{"formula": "a 2-atom Bi cluster on monolayer MoTe2", "case": "unreacted with the surface", "xc": "rev-vdW-DF2", "remark": "the same calculation in r2SCAN+rVV10 missed its lab check", "flat-lying to heaped or upright conversion energy [eV]": 0.10}
{"formula": "In_5 cluster on uncovered β-Si3N4(0001)", "case": "unreacted with the surface", "xc": "DFT (PBEsol)", "remark": "the same calculation in r2SCAN+rVV10 missed its lab check; the heaped form may be barely stable, or a saddle; the surface is metastable, as it has a lower form", "flat-lying to heaped or upright conversion energy [eV]": 0.92}
{"formula": "a 5-atom Fe cluster on bare GaN(10-10)", "case": "unreacted with the surface", "xc": "r2SCAN+rVV10", "remark": "this method missed its lab check", "flat-lying to heaped or upright conversion energy [eV]": 0.86}
{"formula": "Mg 6-mer on clean Si(100) reconstructed p(2×2) with buckled dimers", "case": "unreacted with the surface", "xc": "r2SCAN+rVV10", "remark": "this method missed its lab check; may include a change of the surface itself; an atom lies within the surface", "flat-lying to heaped or upright conversion energy [eV]": 1.03}
{"formula": "cluster of 4 Pt atoms on a single layer of 1T-PtSe2", "case": "unreacted with the surface", "xc": "HSE06+D3(BJ)//r2SCAN+rVV10", "remark": "the same calculation in r2SCAN+rVV10 missed its lab check; rests on an intact structure that is metastable against reacting with the surface", "flat-lying to heaped or upright conversion energy [eV]": -0.66}
{"formula": "Nb_4 cluster on the bare TiN(111) surface with Ti as the outermost layer", "case": "unreacted with the surface", "xc": "r2SCAN+rVV10", "remark": "this method missed its lab check; the slab's magnetism may be an artefact", "flat-lying to heaped or upright conversion energy [eV]": 1.46}
{"formula": "a 5-atom W cluster on bare monoclinic ZrO2(-111)", "case": "unreacted with the surface", "xc": "r2SCAN+rVV10", "remark": "this method missed its lab check; rests on an intact structure that is metastable against reacting with the surface", "flat-lying to heaped or upright conversion energy [eV]": -1.11}
{"formula": "a 3-atom Ni cluster on α-cristobalite SiO2(101) with 2.4 OSiMe3 and 2.4 OH per nm²", "case": "unreacted with the surface", "xc": "r2SCAN+rVV10", "remark": "this method missed its lab check; an atom lies within the surface; may include a change of the surface itself; rests on an intact structure that is metastable against reacting with the surface", "flat-lying to heaped or upright conversion energy [eV]": 0.25}
{"formula": "Re_4 supported on single-layer h-BN", "case": "unreacted with the surface", "xc": "rev-vdW-DF2", "remark": "the same calculation in r2SCAN+rVV10 missed its lab check; the flat form isn't level", "flat-lying to heaped or upright conversion energy [eV]": 0.08}
{"formula": "6-atom bismuth nucleus on the surface of monolayer WS2", "case": "unreacted with the surface", "xc": "DFT (PBEsol)", "remark": "the same calculation in r2SCAN+rVV10 missed its lab check", "flat-lying to heaped or upright conversion energy [eV]": -2.28}
{"formula": "4-atom rhenium nucleus on the surface of monolayer MoSe2", "case": "unreacted with the surface", "xc": "r2SCAN+rVV10", "remark": "this method missed its lab check; rests on an intact structure that is metastable against reacting with the surface", "flat-lying to heaped or upright conversion energy [eV]": -0.69}